Calculations on K2InGaTe4 (I-4) with hybrid DFT (HSE06) yield a density of 4.091 g/cm3, a nearest-neighbor distance averaged over all atoms of 2.869 Å, a lattice constant a of 7.954 Å, an average bond length from Ga to its 4 closest atoms of 2.627 Å and an average bond length from In to its 4 closest atoms of 2.796 Å.
Calculations on Sc3Hf4Zr4 (Immm) with r2SCAN+SOC (remark: doubtful: it includes the strain energy of another functional's geometry) yield a ΔH_f of 0.05 eV/atom.
With r2SCAN+rVV10, we obtain for Ir substituting for Mo (site 1 of 2) in β′-MoO3 (P21/c) (1 in 8) a total spin moment per cell of 3 μB and a largest single-site spin moment (m_max) of 1.018 μB.
Calculations on a (100) film of GaSb (about 14 Å thick, with P for the outermost Sb) with hybrid DFT (HSE06) yield a theoretical band gap of 0.00 eV.
Calculations on an In-on-Sn substitution (InSn) (6-fold site) in AuPt₂Sn₄ (R3̄m, rhombohedral) (1 in 16) with hybrid DFT (HSE06) yield a N(E) within ~0.4 eV of E_F of 0.286 states/eV per atom.
With hybrid DFT (HSE06), we obtain for neutral C at an interstitial site (Cᵢ) in AgAuZr₂ (P4mm, tetragonal) (32-atom cell, from the pure elements) (remark: doubtful: it includes the strain energy of another functional's geometry) an E_f of 0.64 eV.
Calculations on ordered Mg₀.₅Cd₀.₅Se₀.₇₅Te₀.₂₅ (C2, monoclinic) with DFT (r2SCAN) yield a lattice constant a of 13.74 Å, a lattice constant b of 6.155 Å, a cell length c of 6.153 Å and a β (conventional cell) of 116.4 degrees.
Calculations on a Zn-on-Sn substitution (ZnSn) in Fe₃Sn (P6₃/mmc, hexagonal) (1 in 6) with vdW-DF2 yield a N(E) within ~0.4 eV of E_F of 0.636 states/eV per atom, a spin polarization near the Fermi level of -22.69 %, a total spin moment per cell of 39.95 μB and a largest single-site spin moment (m_max) of 2.297 μB.
With PET-OMAD-S (machine-learned potential), we obtain for neutral C at an interstitial site (Cᵢ) in GaRhZn₂ (P6₃/mmc, hexagonal) (32-atom cell, from the pure elements) an E_f of 1.96 eV.
Calculations on the (101) surface of ScAgAs2 (P4/nmm) (10.7 Å film) with hybrid DFT (HSE06) (remark: doubtful: it includes the strain energy of another functional's geometry) yield a specific surface energy of 1.01 J/m^2.
Calculations on a neutral Be vacancy (VBe) in BeNi₂Si (P4/mmm, tetragonal) (32-atom cell, from the pure elements) with DFT (r2SCAN) yield an E_f of 1.42 eV.
Calculations on HgI₄In₂Pb (C2/m, monoclinic) with DFT (r2SCAN) yield a density of 6.017 g/cm3, a nearest-neighbor distance averaged over all atoms of 3.274 Å, a lattice constant a of 14.30 Å, a lattice constant b of 4.737 Å, a cell length c of 10.14 Å and a β (conventional cell) of 113.0 degrees.
With hybrid DFT (HSE06), we obtain for the ilmenite-type NiO₃Ti (112̄0) surface (10.0 Å film) (remark: not the ground state) a nearest-neighbor distance averaged over all atoms of 1.878 Å, a separation of the film's two opposite outermost atomic planes of 9.442 Å and a minimum interatomic distance of 1.714 Å.
Calculations on the (110) surface of PtNiAl2 (Fm-3m) (4.2 Å film) with hybrid DFT (HSE06) yield a theoretical band gap of 0.00 eV.
With OFR2, we obtain for Ta4Nb3 (P6/mmm) a N(E) within ~0.4 eV of E_F of 0.974 states/eV per atom.
With rVV10, we obtain for an In-on-Al substitution (InAl) (3-fold site) in Al₃Ir (P6₃/mmc, hexagonal) (16.7% In) a N(E) within ~0.4 eV of E_F of 0.268 states/eV per atom.
With DFT-PBEsol, we obtain for the O₄PuSr (112̄0) surface (R3̄m, rhombohedral) (3.9 Å film) a largest single-site spin moment (m_max) of 1.878 μB.
With DFT-PBEsol, we obtain for the (010) surface of ZrTe2 (C2/m) (11.6 Å film) a N(E) within ~0.2 eV of E_F of 0.309 states/eV per atom.
With DFT-PBEsol, we obtain for In substituting for Pd (next to 8 Pd and 3 Te) in Pd8GaTe2 (P-1) (1 in 24) a N(E) within ~0.4 eV of E_F of 0.432 states/eV per atom.
Calculations on K2SrCr2O8 (R-3m) with DSH yield a theoretical largest gap near E_F of 6.470 eV and a theoretical highest occupied to lowest unoccupied eigenvalue gap of 6.470 eV.
With r2SCAN+SOC, we obtain for SrYGa4 (I-4m2) a N(E) within ~0.4 eV of E_F of 0.512 states/eV per atom.
With HSEsol, we obtain for the CoH₃Lu (100) surface (Cmcm, orthorhombic) (5.3 Å film) (remark: doubtful: this k-mesh is coarse for a metal) a work function Φ of 2.68 eV.
With DFT (r2SCAN), we obtain for the (10-10) surface of Zr8NO2 (P-3m1) (5.8 Å film) a work function Φ of 3.15 eV.
Calculations on the Co₂Ge₂Y (100) surface (I4/mmm, tetragonal) (3.9 Å film) with DFT (r2SCAN) yield a work function Φ of 4.38 eV.